DFT-PBEsol predicts that Ir2ThP2 (P4/nmm) has a density of 13.66 g/cm³ and a states at Fermi level of 0.46 per eV per atom.

r2SCAN+U predicts that VThF6 (Fm-3m) has a density of 4.11 g/cm³ and an energy above competing phases of 89 meV/atom.

DFT-r2SCAN gives Ru2ThP2 (I4/mmm) a density of 9.70 g/cm³, an energy above competing phases of 58 meV/atom, a cohesive energy of 6.14 eV/atom and a states at Fermi level of 0.49 per eV per atom.

Experimentally, LaH3 (Fm-3m) has a density of 5.36 g/cm³ (cubic, 298 K). r2SCAN+rVV10 predicts that LaH3 (Fm-3m) has a density of 5.50 g/cm³, an energy above competing phases of -32 meV/atom and a cohesive energy of 3.51 eV/atom.

In experiments on MnRbCl3 (hexagonal, hexagonal BaTiO3 type, P63/mmc), the density is 3.1 g/cm³ (immersion). r2SCAN+U gives MnRbCl3 (P63/mmc) a density of 3.01 g/cm³ and an energy above competing phases of -6 meV/atom.

DFT-r2SCAN gives La2O2Te (I4/mmm) a density of 6.47 g/cm³, an energy above competing phases of -220 meV/atom and a cohesive energy of 6.46 eV/atom.

optB86b-vdW predicts that TmTe3 (Cmcm) has a density of 7.82 g/cm³, an energy above competing phases of -19 meV/atom and a states at Fermi level of 0.25 per eV per atom.

DFT-r2SCAN gives RuP4H4 (C2221) a density of 3.52 g/cm³, an energy above competing phases of 22 meV/atom and a cohesive energy of 3.51 eV/atom.

r2SCAN+U+rVV10 gives CoNa2O3 (Cmc21) a density of 3.06 g/cm³.

DFT-r2SCAN gives Co2MnB (Pnma) a density of 7.82 g/cm³, an energy above competing phases of 16 meV/atom, a cohesive energy of 4.98 eV/atom and a states at Fermi level of 0.41 per eV per atom.

r2SCAN+U gives Pd2NiCl6 (C2/m) a density of 3.96 g/cm³ and an energy above competing phases of 54 meV/atom.

r2SCAN+rVV10 predicts that B2SeS2 (P21/m) has a density of 2.44 g/cm³ and a cohesive energy of 4.63 eV/atom.

DFT-PBE predicts that V6GaAl (Pm-3) has a density of 6.06 g/cm³, an energy above competing phases of 1 meV/atom, a cohesive energy of 4.95 eV/atom and a states at Fermi level of 1.94 per eV per atom.

DFT-r2SCAN predicts that Co2Fe3Zr (Imm2) has a density of 7.88 g/cm³, an energy above competing phases of 71 meV/atom, a cohesive energy of 5.01 eV/atom and a states at Fermi level of 0.69 per eV per atom.

DFT-r2SCAN predicts that LuAsSe (Pnma) has a density of 8.57 g/cm³, an energy above competing phases of 10 meV/atom, a cohesive energy of 4.77 eV/atom and a states at Fermi level of 0.01 per eV per atom.

DFT-PBE gives Li2MnAs (F-43m) a density of 4.21 g/cm³, an energy above competing phases of 263 meV/atom, a cohesive energy of 2.79 eV/atom and a states at Fermi level of 0.39 per eV per atom.